compound & space group & functional & ρ [g/cc] & average nearest-neighbor distance [Å] & cell length a [Å] & closest interatomic contact involving copper [Å] & experiment \\
\hline
Cu & Im$\bar{3}$m & r²SCAN & 9.165 & 2.464 & 2.845 & 2.464 & Cu (phase not stated): density 8.96 g/cm³ (cubic) \\